AlNbCSi (R3m) | optB88-vdW | electronic density of states near the Fermi level (within about 0.2 eV) 0.297 states/eV per atom | average vF 5.656 10⁵ m/s
L10 TiGa (P4/mmm), +0.8% biaxial strain in the (001) plane | WC | electronic density of states near the Fermi level (within about 0.2 eV) 0.694 states/eV per atom | average vF 4.250 10⁵ m/s
BiSb (Fm-3m) | PBEsol+D3(BJ) (remark: doubtful) | electronic density of states near the Fermi level (within about 0.2 eV) 0.246 states/eV per atom | average vF 6.829 10⁵ m/s
CuInAl (Fmmm, no. 69) | r2SCAN+rVV10 | electronic density of states near the Fermi level (within about 0.2 eV) 0.336 states/eV per atom
PtTl4 (Im-3m, no. 229), under 4 GPa pressure | r2SCAN | electronic density of states near the Fermi level (within about 0.2 eV) 0.549 states/eV per atom
WMoN2Br2 (P-6m2, no. 187) | LDA | electronic density of states near the Fermi level (within about 0.2 eV) 0.688 states/eV per atom
famatinite Cu3SbS4 (I-42m), +2% biaxial strain in the (001) plane | PBEsol | electronic density of states near the Fermi level (within about 0.2 eV) 0.277 states/eV per atom | energy difference ΔE with respect to the unstrained lattice 3.561 meV/atom | ⟨σ∥⟩ (tension positive) 1.512 GPa
Pt3PdGeSi3 (Pm, no. 6), +1% strain applied along the [100] axis | PBE | electronic density of states near the Fermi level (within about 0.2 eV) 0.235 states/eV per atom
NbSe2, two-dimensional (2D) nanosheet | AM05 | electronic density of states near the Fermi level (within about 0.2 eV) 0.905 states/eV per atom
Cd2SeTe (R-3m) | LDA | electronic density of states near the Fermi level (within about 0.2 eV) 0.387 states/eV per atom | average vF 4.580 10⁵ m/s
CdBi2 (I4_122, no. 98) | MS2 (remark: doubtful) | electronic density of states near the Fermi level (within about 0.2 eV) 0.123 states/eV per atom
AlSn (P-6m2, no. 187), -3% strain applied along the [0001] axis | LDA | electronic density of states near the Fermi level (within about 0.2 eV) 0.360 states/eV per atom | tension-positive uniaxial stress -3.365 GPa
NbRh (Pmma, no. 51) | r2SCAN | electronic density of states near the Fermi level (within about 0.2 eV) 0.945 states/eV per atom | average vF 4.199 10⁵ m/s
Y2RuAlO6 (Fm-3m, no. 225) | PBE | electronic density of states near the Fermi level (within about 0.2 eV) 0.327 states/eV per atom | DOS spin polarization near EF -49.32 % | max. atomic spin moment ms 0.507 μ_B
HfMoN2 (P3m1, no. 156) | PW91 | electronic density of states near the Fermi level (within about 0.2 eV) 0.488 states/eV per atom
TaP (P63/mmc), at 2.5 GPa | PBE | electronic density of states near the Fermi level (within about 0.2 eV) 0.351 states/eV per atom | average vF 3.804 10⁵ m/s